DFT results

cubic BAs [F-43m], P on B's site, charge +1, 1 unpaired electron, no free-carrier scattering, 1e20 defects/cm³ by PBEsol (partly with r2SCAN force constants) + T-matrix and Boltzmann transport (remark: the same calculation in r2SCAN missed its lab check on dopants that give free carriers; leaves out scattering by the defect's spin or reorientation; rough, as its electronic state depends on the k-points) -> average phonon-defect scattering rate at 1.5 THz due to the mass difference only 0.019 ns⁻¹, average phonon-defect scattering rate at 2 THz due to the mass difference only 0.064 ns⁻¹, average phonon-defect scattering rate at 3 THz due to the mass difference only 0.44 ns⁻¹, average phonon-defect scattering rate at 4 THz due to the mass difference only 2.7 ns⁻¹, average phonon-defect scattering rate at 6 THz due to the mass difference only 3.4 ns⁻¹, average phonon-defect scattering rate at 8 THz due to the mass difference only 0.86 ns⁻¹
bare Pt(111) slab, one impact of a neutral 4 eV Xe atom, incident axis tilted 45° from the surface normal, two top-layer Pt atoms 1.61 and 1.20 Å off axis, slab T = 0 K, depth from the top host atom (+ below, − above) by r2SCAN molecular dynamics (remark: one trajectory, not a mean) -> ΔE_pot at 502.8 fs 0.55 eV
ordered Hf0.5Zr0.5O2 [#65], carbon interstitial (C_i), at the chemical-potential limit giving the lowest formation energy, Δμ(C) = 0 eV (elemental reference) by r2SCAN with HSE06 band edges (remark: a lower state may be missing; not checked against measurements) -> formation energy at the VBM for charge state -2 12.15 eV, formation energy for E_F in the middle of the band gap 3.74 eV
the reaction CH2NCH* → CH2N* + CH* on Mo/Si-terminated tetragonal MoSi2(110) by r2SCAN+rVV10//rev-vdW-DF2 (remark: the same calculation in rev-vdW-DF2 missed its lab check) -> forward barrier E_a,fwd, referenced to the adsorbed reactant 1.00 eV
amorphous InGaZnO4 with a low mass density of 5.53 g cm⁻³, O atom (neighbours Ga at 1.85 Å (which has 4 O), Ga at 1.90 Å (4 O), In at 2.16 Å (6 O)), defect-free, melt-quenched sample 2 by r²SCAN (remark: not checked against measurements; a learned potential made the glass) -> initial-state O 1s core-level binding energy shift relative to the O average in the defect-free film 0.37 eV
bare iridium(111), HfCl4 adsorbed, supercell area of 1.02 nm² by r2SCAN+rVV10 -> change in the cell's dipole moment on adsorption (positive if its positive end points outward) 0.01 e Å, work function change upon adsorption -0.03 eV, zero-point vibrational energy correction to E_ads 0.02 eV, adsorption entropy ΔS_ads at 250 °C and 1 bar, harmonic approximation -184 J/(mol K)
alpha-quartz SiO2, substitutional carbon on the silicon site complexed with a lithium interstitial (C_Si–Li_i), C1-symmetric defect with net charge -1 by HSE06 at r2SCAN's lattice -> average C–O bond length over 2 bonds to the defect C 1.327 angstrom
gas-phase dissociative ionization e⁻ + Rh(C5Me5)(CO) → Rh(CO) + C5Me5⁺ + 2 e⁻ by ωB97M-V//ωB97X-D3(BJ) (remark: not checked against measurements; a ground state's spin is unsure) -> 0 K thermochemical limit for the reaction 9.61 eV
an extra Mo atom in amorphous Zr41Si11N48, relaxed from the largest voids, mean over sites by r²SCAN (remark: not checked against measurements; a learned potential made the glass; the glass settled further at some sites) -> insertion energy relative to bulk Mo 1.30 eV
amorphous phase of In-Ga-Zn-O with 1:1:2 cation stoichiometry, Zn atom (bonded to 4 O; 3.57 Å from the defect) at interstitial H (charge -1; as H on metal; nearest metals Zn at 1.5 Å, In at 2.0 Å, In at 3.3 Å, Zn at 3.6 Å and In at 3.7 Å) by LAK on r2SCAN geometries (remark: such values missed their lab check; a learned potential made the glass; usually not the lowest form at this charge; includes a lasting rearrangement of the glass) -> ⁶⁷Zn quadrupole coupling C_Q (eQV_zz/h) -22.0 MHz
SiBrCH3* → CH3* + SiBr* on Si-terminated Mo3Si(110) by r2SCAN+rVV10//rev-vdW-DF2 (remark: the same calculation in rev-vdW-DF2 missed its lab check) -> forward barrier E_a,fwd, referenced to the adsorbed reactant 1.35 eV
splitting of Al(C2H5)Br* into AlBr* + C2H5* on the mixed aluminum/scandium-terminated Al3Sc(111) surface by rev-vdW-DF2 (remark: this method missed its lab check) -> forward barrier E_a,fwd, referenced to the adsorbed reactant 1.09 eV
the gas-phase dissociative electron attachment e⁻ + BuPO3H2 → CH3CHCH2CH2P(O)(OH)2⁻ (rearranged) + H, parent molecule: butylphosphonic acid by CCSD(T)//ωB97X-D3(BJ) (remark: not checked against measurements) -> 0 K thermochemical limit for the reaction 0.78 eV
wurtzite Zn0.67Mg0.33O with Ga on 12.5% of the cation sites and compensating vacancies on 6.25% of the cation sites, stress-free, one quasi-random Zn23Mg16Ga6O48 cell, uniform polarization reversal through the layered hexagonal structure by r²SCAN (remark: not checked against measurements) -> polarization switching barrier 32.0 meV per formula unit, energy of the switched state relative to the initial state, with the dopant sites unchanged 17.0 meV per formula unit
a single Pt adatom on Ru(0001), with a full layer of H in fcc hollows by r2SCAN+rVV10 (remark: this method missed its lab check on barriers; a lower route may have been missed; a lower site may have been missed; the adatom is metastable, as it's lower once it enters or rearranges the surface) -> lowest hopping diffusion barrier 0.005 eV
α-Al2O3 [R-3c], N on O's site next to a vacancy of O, charge 0, spin 1/2, about C1 symmetry, nucleus: Al with 5 O at 1.87 to 2.04 Å and 1 N at 1.88 Å, 5.76 Å from the atom with the most spin by HSE (remark: the isotropic part lacks core polarization) -> ²⁷Al Fermi contact coupling A_iso 26.4 MHz, axial hyperfine coupling constant b of ²⁷Al with A∥ = a + 2b 1.61 MHz